Computed values

When the band of the symmetric C-H stretch of CH3 bonded to three Mo (one mode per cell) at the reacting site after the step AlMe2(OiPr) → AlMe(OiPr)* + Me* on bare Mo(110) (1.1 nm² cell) is calculated with rev-vdW-DF2 (remark: such values missed their lab check in r2SCAN+rVV10; the product may have lower forms), the harmonic wavenumber is 2644 cm-1.